Simulation summary

With r²SCAN+rVV10, we obtain for NaBaBiTe (P21/m) an average volume per atom of 35 Å^3/atom.

Calculations on KIBr2Cl2 (I4cm) with r²SCAN+rVV10 yield an average volume per atom of 33 Å^3/atom.

Calculations on caesium tungstate (Cs<sub>2</sub>WO<sub>4</sub>) (P-3m1) with r²SCAN yield an average volume per atom of 24 Å^3/atom.

With r²SCAN+rVV10, we obtain for Br1 Cl1 F2 K2 (I4mm) an average volume per atom of 30 Å^3/atom.

With r²SCAN+rVV10, we obtain for Cl1 Rh1 Te1 (C2/m) an average volume per atom of 23 Å^3/atom.

With r²SCAN+rVV10, we obtain for Ni2 Se3 Tl1 (R-3m) an average volume per atom of 21 Å^3/atom.

With r²SCAN, we obtain for Ca2LaN2 (P-3m1) an average volume per atom of 22 Å^3/atom.

Calculations on Pt1 Ra1 Sb1 (P-6m2) with GGA-PBEsol yield an average volume per atom of 30 Å^3/atom.

Calculations on Al2 Os1 Rh1 (P4/mmm) with r²SCAN yield an average volume per atom of 13 Å^3/atom.

Calculations on Cu3 Li3 P2 (R3m) with GGA-PBE yield an average volume per atom of 12 Å^3/atom.

Calculations on Br1 Cd1 I1 (C2/m) with r²SCAN+rVV10 yield an average volume per atom of 36 Å^3/atom.

With GGA-PBEsol, we obtain for Al1 Li1 Pt1 Rh1 (F-43m) an average volume per atom of 13 Å^3/atom.